Calculations on monoclinic Fr2US3 (C2/m) with r2SCAN+rVV10 yield a d_NN(U–S) of 2.75 Å and a d_NN(Fr–S) of 3.31 Å.
Calculations on hexagonal Cu3Si (P63/mmc) with r2SCAN meta-GGA yield a copper 3d occupation number per atom of 9.7, a barycentre of the filled part of the Cu 3d band referenced to the Fermi energy of -3.68 eV, a silicon 3p occupation number per atom of 3.5 and a barycentre of the filled part of the Si 3p band referenced to the Fermi energy of -4.51 eV.
Calculations on monoclinic C6H15N3O9 (P21) with HSE06 hybrid DFT yield a computed minimum vertical gap between the valence and conduction bands of 5.31 eV and a computed band gap in the presence of spin-orbit coupling of 5.31 eV.
With r2SCAN meta-GGA, we obtain for monoclinic Cs3U2O6(PO4) (C2/c) a mean Cs Bader volume of 36.9 Å³, a mean U Bader volume of 14.8 Å³, a mean P Bader volume of 2.8 Å³ and a mean O Bader volume of 17.1 Å³.
With r2SCAN meta-GGA, we obtain for rhombohedral Sc3Ge2 (R-3) a reflectance at 450 nm of 42 %, a reflectance at 550 nm of 46 %, a reflectance at 633 nm of 49 % and a reflectance at 650 nm of 49 %.
With r2SCAN meta-GGA, we obtain for CaMgCd4 (C2/m) an EFG tensor eigenvalue V_zz for Ca of -0.78 ×10²¹ V/m², an asymmetry parameter of the electric field gradient at Ca of 0.03, an abs(C_Q) for Ca of 0.766 MHz, a position of the highest-frequency peak in the calcium NQR spectrum of 0.164 MHz, an EFG tensor eigenvalue V_zz for Mg of -0.44 ×10²¹ V/m² and an asymmetry parameter of the electric field gradient at Mg of 0.03.
With r2SCAN+U, we obtain for triclinic Ag2ZnNiF6 (P-1) an n-type DOS effective mass of 0.45 mₑ, an effective density of states in the conduction band at room temperature of 7.6e+18 cm^-3, an energy offset of the next same-spin conduction band of 1.96 eV, a hole effective mass m_p* of 9.5 mₑ, a hole density-of-states effective mass of 17 mₑ and an effective density of states for holes at room temperature of 1.8e+21 cm^-3.
With r2SCAN+U shifted to the HSE06 gap, we obtain for triclinic FeGe(BO3)2 (P-1) a n(589 nm) nearly ⊥ ab of 1.80, a 589 nm refractive index along an indicatrix axis inclined at 36° to b of 1.88 and a refractive index at 589 nm for light polarized at 6° to a of 1.89.